DFT (PBE) run on Zr3V2Si3 [Cmcm] finished: magnetic moment = 0.00 Bohr magnetons per atom